Computed values

Neutral antisite molybdenum on the hafnium sublattice in cubic HfZrMoIr (space group F4̄3m) (32-atom supercell) was studied in DFT (PBEsol), where its density of states within about 0.4 eV of the Fermi energy equals 0.697 states/eV per atom.
A neutral C interstitial in LaSc2NO2 (space group P-3m1) (54-atom cell) was studied in HSE12s, where its density of states within about 0.4 eV of the Fermi energy equals 0.154 states/eV per atom.
A neutral Pt-on-Ag antisite in Pt7Ag (space group Fm-3m) (32-atom cell) was studied in DFT (PBEsol), where its density of states within about 0.4 eV of the Fermi energy equals 1.297 states/eV per atom.
Within MS-B86bl, triclinic Mo₂NiAl₉ (space group P1) is found to have a density of states within about 0.4 eV of the Fermi energy of 0.452 states/eV per atom.